First-principles data

rev-vdW-DF2 gives a single Ni atom adsorbed on a free-standing 2H-WSe2 monolayer at +4% biaxial strain a most stable charge with Fermi level in mid gap of 0.00 e.